DFT results

compound	functional	remark	thermochemical threshold E_th(0 K) [eV]
gas-phase dissociative ionization e⁻ + Hf(NiPr2)(OMe)3 → Hf(NiPr2)(OMe)2 + OCH3⁺ (rearranged) + 2 e⁻	r²SCAN-D4//ωB97X-D3(BJ)	not checked against measurements	12.34